Simulation summary

Calculations on a neutral Al vacancy (site 1 of 2) in Al2TaNbN4O2 (P1) (30-atom cell) with HSE06+D3(BJ) yield a theoretical maximum gap around the Fermi energy of 1.771 eV, a theoretical energy gap between occupied and unoccupied states of 0.571 eV, a net magnetic moment of the simulation cell (spin only) of 3 μ_B and a maximum local spin moment of 0.576 μ_B. With HSE06, we obtain for SrWO4 (C2/c) a theoretical maximum gap around the Fermi energy of 5.923 eV and a theoretical energy gap between occupied and unoccupied states of 5.923 eV.